Simulation summary

| Compound | Symmetry | System | Functional | Electronic density of states near the Fermi level (within about 0.4 eV) [states/eV per atom] | Largest on-site spin moment [Bohr magnetons] | Largest single-atom μ$_{orb}$ (magnitude) [Bohr magnetons] |
|---|---|---|---|---|---|---|
| Cr1 Fe1 Pt6 | P4/mmm | periodic 1/1 multilayer | PBEsol+SOC | 1.182 | 3.207 | 0.184 |